Calculated properties

Crystal, Case, Method, "net Bader charge of one oxygen atom located 3.0 Å from the center of the defect, for the higher-valued of 2 kinds of site there [e]", "Q_O (Bader, single atom at r = 3.1 Å from the defect centre) [e]", "Q_O (Bader, single atom at r = 3.2 Å from the defect centre) [e]", "Q_O (Bader, single atom at r = 3.3 Å from the defect centre) [e]", "Q_O (Bader, single atom at r = 3.5 Å from the defect centre) [e]", "Q_Hf (Bader, single atom at r = 3.5 Å from the defect centre) [e]"
monoclinic hafnia, "Ba–F defect pair (Ba(Hf)–F(i)), charge -3, on the O site with 3 Hf at 2.04 to 2.14 Å", DFT (r2SCAN), -1.27, -1.34, -1.33, -1.26, -1.35, 2.66